When the (31̄2̄1) face of Al₁₉Fe₇Ga₅ (space group R3, rhombohedral) (treated as non-magnetic) is calculated with DFT (r2SCAN) (remark: perhaps lowered by a distortion), the surface energy is 1.57 J m-2.
We ran DFT (r2SCAN) on the (0001) surface of CuZnS2 (space group R3m) and found that its surface energy is 0.39 J m-2.
When the (210) face of O₆Sr₂TaTi (space group Fm3̄m, cubic) is calculated with DFT (r2SCAN), the surface energy is 1.64 J m-2.
We ran DFT (r2SCAN) on the (-112) surface of CeHf3O8 (space group P-1) and found that its surface energy is 1.19 J m-2.
When the (112̄0) face of Co₃Ga₅Pt (space group R3m, rhombohedral) is calculated with DFT (r2SCAN), the surface energy is 1.40 J m-2.
When the (100) face of pseudobrookite-type MgO₅Ti₂ is calculated with DFT (r2SCAN), the surface energy is 0.69 J m-2.
We ran DFT (r2SCAN) on the (10-11) surface of MnS (space group P63/mmc) and found that its surface energy is 0.70 J m-2.
When the (210) surface of LaBO3 (space group Pnma) is calculated with DFT (r2SCAN), the surface energy is 0.84 J m-2.
When the (001) face of BiRu₂Y₅ (space group I4/mcm, tetragonal) is calculated with DFT (r2SCAN), the surface energy is 0.64 J m-2.
We ran DFT (r2SCAN) on the (101) surface of Ag2Zn2ThSiO4(AsO4)2 (space group I41/acd) (remark: perhaps lowered by a distortion) and found that its surface energy is 1.01 J m-2.
When the (112̄0) face of AmCuO₂ (space group P6₃/mmc, hexagonal) is calculated with r2SCAN+U, the surface energy is 0.79 J m-2.
We ran r2SCAN+rVV10 on the (221̄) face of KMoO₅Sb (space group P2₁/c, monoclinic) and found that its surface energy is 0.48 J m-2.
We ran r2SCAN+rVV10 on the (210) face of Nb₂Ti (space group P2₁/m, monoclinic) and found that its surface energy is 2.63 J m-2.
When the (110) face of AgIn₄Zn (space group I422, tetragonal) is calculated with DFT (r2SCAN), the surface energy is 0.48 J m-2.
When the (101) face of Li₃PS₄ (space group I4̄2m, tetragonal) is calculated with DFT (r2SCAN), the surface energy is 0.35 J m-2.
When the (201) face of Au₇Cs₃ (space group Cmmm, orthorhombic) is calculated with r2SCAN+rVV10, the surface energy is 0.52 J m-2.
When the (101̄1) face of F₃N (space group P6₃mc, hexagonal) is calculated with DFT (r2SCAN), the surface energy is 0.03 J m-2.
We ran DFT (r2SCAN) on the (101) surface of InRhTeO6 (space group P42nm) (remark: may be polar) and found that its surface energy is 1.50 J m-2.
When the (213) face of Au₄Hf₃Sn₄ (space group I4̄2m, tetragonal) is calculated with DFT (r2SCAN) (remark: may be polar), the surface energy is 1.43 J m-2.
When the (130) surface of Cs2RbBi2NbV2O12 (space group C2/c) is calculated with DFT-PBEsol, the surface energy is 0.39 J m-2.
We ran DFT (r2SCAN) on the (001) face of Cu₂GeMn (space group I4/mmm, tetragonal) and found that its surface energy is 1.12 J m-2.
We ran r2SCAN+rVV10 on the (101̄0) face of As₃Ca₂GaInPt (space group P3m1, trigonal) and found that its surface energy is 0.78 J m-2.
We ran DFT (r2SCAN) on the (100) face of Bi₃La₃O₁₁ (space group Pn3̄, cubic) (remark: perhaps lowered by a distortion) and found that its surface energy is 0.48 J m-2.
We ran r2SCAN+rVV10 on the (121) face of OsP₃Ru₂Ti₃ (space group Pnma, orthorhombic) and found that its surface energy is 2.38 J m-2.